{"compound": "monoclinic Ba3Ir2Si4", "space_group": "C2/m", "method": "r²SCAN", "real permittivity ε′ at 633 nm": 0.46, "dielectric loss factor ε″ at 633 nm wavelength": 7.8}